First-principles data

| compound | symmetry | case | theory | work function [eV] |
|---|---|---|---|---|
| Y5Pt2Bi | I4/mcm | (001) surface | r²SCAN | 3.70 |
| LuNiBC | P4/nmm | (111) surface, no spin | r²SCAN | 4.07 |
| (0 0 1)-oriented Ti2NbGa surface | Cmcm, no. 63 | - | r²SCAN | 4.29 |
| (0 2 1)-oriented Ca2Au3As surface | Cmce, no. 64 | - | r²SCAN | 4.02 |